DFT results

Crystal; Symmetry; System; Method; Remark; Result
CaCo2As2(1 0 1); I4/mmm; 11.2 Å thick film; DFT (PBE); -; "average nearest-neighbour interatomic distance 2.417 angstrom; distance between the top and bottom atomic planes of the slab 10.33 angstrom; minimum distance between any two atoms 2.218 angstrom"
NbRh(1 1 0); P4/mmm; 8.0 Å thick film; optB88-vdW; -; work function Φ 4.58 eV
ScSbSeTe2; -; Hg substituting for Sb in a sheet, 1 in 7; DFT (PBEsol); doubtful; substitution energy 0.24 eV
ordered Hf0.5Ti0.5O2(0 1 0); P21/m; 5.8 Å thick film; DFT (PBEsol); -; ionization potential 7.60 eV
InGa2AsSb2(11-20); P3m1; 6.6 Å thick film; DFT (PBE); -; surface formation energy 0.38 J/m^2
HfMoP2(0 1 0); Imm2; 3.4 Å thick film; PET-MAD-S 1.6 (machine-learned potential); -; surface formation energy 2.06 J/m^2
Cd2Hg2SeTe3(11-20); P3m1; 4.5 Å thick film; AM05; doubtful: it includes the strain energy of another functional's geometry; surface formation energy 0.15 J/m^2
Hf2SnS3Se3; Cm; -; PET-OMat-S+D3(BJ) (machine-learned potential); -; mean atomic volume 23.5 Å3/atom